Calculated properties

With HSE06, we obtain for the copper-barium pair (Cu_i–Ba_Hf) in monoclinic HfO2 (q = 0, S = 1/2, approximately C1 symmetry) a total spin population on the Ba atoms of 0.00 electrons, a total spin population on the Cu atoms of 0.63 electrons, a total spin population on the Hf atoms of -0.01 electrons and a total spin population on the O atoms of 0.38 electrons.